First-principles data

According to DFT-LDA, Mn at the Σ5 (210)[001] symmetric tilt grain boundary in fcc Rh (substituting for Rh, 6.19 solute atoms per nm²) has a magnetic moment of the Mn solute of 3.62 μB. At the DFT-LDA level, Mn at the Σ17 (410)[001] symmetric tilt grain boundary in fcc Cu (substituting for Cu, 1.26 solute atoms per nm²) shows a magnetic moment of the Mn solute of 3.82 μB. At the DFT (PBEsol) level, Mn at the Σ19 (116)[1-10] symmetric tilt grain boundary in bcc Mo (substituting for Mo, 1.63 solute atoms per nm²) (remark: the functionals differ on the solute's moment) shows a magnetic moment of the Mn solute of 0.00 μB. According to DFT (PBEsol), Mn substituting for Ni at the Σ3 (111)[1-10] symmetric tilt grain boundary in CsCl-type NiAl (3.52 solute atoms per nm²) has a magnetic moment of the Mn solute of 2.30 μB.